First-principles data

formula; case; method; remark; energy of substitution [eV]
h-GaTe; tantalum substituting for tellurium, 1 out of 16; MACE-MPA-0+D3(BJ) (machine-learned potential); -; 3.73
4H-Ag; substitutional antimony (site 1 of 2), 1 out of 36; DFT (LDA); doubtful: it includes the strain energy of another functional's geometry; 0.02